DFT results

PBEsol run on YHo2Cs3Se6 [C2/m] (remark: not the ground state) finished: mean distance from Ho to its 6 nearest neighbours = 2.861 Å, mean distance from Y to its 6 nearest neighbours = 2.864 Å